GW (G0W0 from PBE) predicts that diamond-cubic Ge (space group Fd-3m) (at 1.5 GPa) has a calculated bandgap energy of 0.9 eV.
rVV10 gives TlSe-type In₀.₅Ga₀.₅Se (space group I4/mcm) (-4.5% biaxial strain in the (100) plane, other dimensions held) an E_strain of 30.77 meV per atom and a half-trace of the in-plane stress tensor (compression negative) of -4.537 GPa.